DFT results

Compound, Case, Theory, Remark, net spin magnetic moment per cell [μB], Largest atomic spin magnetic moment [μB]
1T-HfS2, "neutral H in an interstitial position, 27-atom cell", PBE+rVV10L, doubtful, 0.350, 0.027